At the DFT (r2SCAN) level, an In atom (bonded to 5 O; 3.93 Å from the defect) at an O vacancy (charge +2; the missing O was bonded to 3 Ga; nearest metals Ga at 2.4 Å, Ga at 2.7 Å, Ga at 2.9 Å, Ga at 3.3 Å and Ga at 3.5 Å) in amorphous phase of In-Ga-Zn-O with 1:4:1 cation stoichiometry (remark: not checked against measurements; a learned potential made the glass; without the cell's charged background, about 0.2 eV higher per unit of positive charge; with the core hole its sign may differ) shows an In 1s XPS binding energy shift (initial-state approximation) referenced to the mean of all In sites in the defect-free film of -0.15 eV and an In 1s binding energy shift without final-state effects, relative to the same atom in the absence of the defect of -0.01 eV.
At the DFT (r2SCAN) level, an In atom (with a share of the trapped electrons; neighbours O at 2.19, 2.23, 2.25, 2.36 and 2.62 Å; nearest metal Zn at 2.95 Å; 1.92 Å from the defect) at an O vacancy (charge 0; the missing O was bonded to 1 In and 3 Zn; nearest metals In at 1.9 Å, Zn at 2.0 Å, Zn at 2.3 Å, Zn at 2.4 Å and In at 2.9 Å) in non-crystalline In-Zn oxide of metal composition In:Zn = 1:1 (remark: not checked against measurements; a learned potential made the glass; it may ionize in a larger cell; with the core hole its sign may differ) shows an In 1s XPS binding energy shift (initial-state approximation) referenced to the mean of all In sites in the defect-free film of 0.28 eV and an In 1s binding energy shift without final-state effects, relative to the same atom in the absence of the defect of 0.19 eV.
At the DFT (r2SCAN) level, an In atom (bonded to 4 O; to 5 O without the defect; 3.96 Å from the defect) at an O vacancy (charge +2; the missing O was bonded to 1 In and 3 Zn; nearest metals Zn at 2.3 Å, In at 2.3 Å, Zn at 2.6 Å, Zn at 2.7 Å and Zn at 2.7 Å) in non-crystalline In-Zn oxide of metal composition In:Zn = 1:3 (remark: not checked against measurements; a learned potential made the glass; without the cell's charged background, about 0.2 eV higher per unit of positive charge; with the core hole its sign may differ) shows an In 1s XPS binding energy shift (initial-state approximation) referenced to the mean of all In sites in the defect-free film of 0.22 eV and an In 1s binding energy shift without final-state effects, relative to the same atom in the absence of the defect of 0.42 eV.
At the DFT (r2SCAN) level, an In atom (bonded to 5 O; to 6 O without the defect; 2.71 Å from the defect) at an O vacancy holding two H (charge +2; as one H on metal and a hydroxyl; the missing O was bonded to 2 In and 2 Ga; nearest metals Ga at 1.8 Å, Ga at 1.9 Å, In at 2.7 Å, In at 3.2 Å and Ga at 3.5 Å) in amorphous In-Ga oxide (In:Ga = 2:1) (remark: not checked against measurements; a learned potential made the glass; includes a lasting rearrangement of the glass; without the cell's charged background, about 0.2 eV higher per unit of positive charge; with the core hole its sign may differ) shows an In 1s XPS binding energy shift (initial-state approximation) referenced to the mean of all In sites in the defect-free film of 0.26 eV and an In 1s binding energy shift without final-state effects, relative to the same atom in the absence of the defect of 0.01 eV.